DFT results

Crystal  Space group  Functional  Lattice constant a [Å]  Cell parameter along the c axis [Å]  Density ρ [g/cm³]  Average nearest-neighbor distance ⟨dNN⟩ [Å]
La4Cu4O4SSe3  P4mm  GGA-PBEsol  5.658  8.564  6.921  2.376